Calculated properties

compound, theory, remark, "relative energy of substitutional Ga, referenced to the most stable Ga state there [eV]", energy difference between the substitutional Ga–vacancy pair on Au sites and the most stable state of Ga there [eV], ΔE of the Ga interstitial or interstitialcy vs. the most stable Ga configuration there [eV]
diffusion of gallium along a Σ7 (321)[-111] symmetrical tilt grain boundary in face-centered cubic gold, RPBE, the same calculation in r2SCAN missed its lab check, 0.00, 0.24, 0.25